At the rev-vdW-DF2//r2SCAN+rVV10 level, the reaction Ni* + PMe3(g) → Ni(PMe3)* at the added Ni atom (originally bonded to 4 Cl) on NiCl2(10-14) with one added NiCl2 unit (1.44 nm² cell) (remark: not checked against measurements; another spin state is close in energy) shows an energy change on ligand uptake of -2.18 eV.
According to RPBE//r2SCAN+rVV10, the reaction Al(CH3)* + F* + CH4(g) → Al(CH3)2* + HF(g) at a top Al atom (originally bonded to 4 F and 2 O) on amorphous AlOF (reconstructed surface, 1.39 nm² cell) (remark: not checked against measurements; a state may be metastable; one site of one small amorphous model) has an energy change on ligand uptake of 3.03 eV.
According to rev-vdW-DF2//r2SCAN+rVV10, the reaction Ti* + F* + Sn(acac)2(g) → Ti(acac)* + SnF(acac)(g) at a top Ti atom (originally bonded to 4 O and 2 F) on fluorinated anatase TiO2(101), with 10.3 F per nm² (1.16 nm² surface cell) (remark: not checked against measurements) has an energy change on ligand uptake of -0.36 eV.
According to rev-vdW-DF2//r2SCAN+rVV10, the reaction Mg* + F* + Sn(acac)2(g) → Mg(acac)* + SnF(acac)(g) at a top Mg atom (originally bonded to 5 F) on MgF2(110) (1.58 nm² cell) (remark: not checked against measurements) has an energy change on ligand uptake of -0.48 eV.